We ran r²SCAN+U on Fe₂MgF₆ (space group Pnnm) and found that its n(Fe 3d) per atom summed over filled states is 6.1, its normalized first moment of the occupied Fe 3d projected density of states about the VBM is -3.31 eV, its n(F 2p) per atom summed over filled states is 5.8 and its normalized first moment of the occupied F 2p projected density of states about the VBM is -5.32 eV. We ran r2SCAN on RhBiSe (space group P2₁3) and found that its bulk modulus K is 112 GPa. When Zn₂MnSr₂As₂O₂ (space group I4/mmm) is calculated with r2SCAN, the highest spin moment in any atom-centred sphere is 3.92 Bohr magnetons. When magnesium carbonate (MgCO₃) (space group Pnma) is calculated with r2SCAN, the elastic tensor component C44 is 95.7 GPa, the elastic tensor component C55 is 57.4 GPa and the elastic tensor component C66 is 50.0 GPa.